Computed values

With DFT-PBE, we obtain for Ni3MgC2 in P6422 an E_form of 0.2 eV per atom.

Calculations on TaNbWC3 in P-62c with PET-OMat-S (machine-learned potential) yield an E_form of 0.0 eV per atom.

Calculations on Al3PAsSb in P3m1 with DFT-PBE yield an E_form of -0.4 eV per atom.

Calculations on Cd2HgS2Se in Cm with DFT-PBE yield an E_form of -0.5 eV per atom.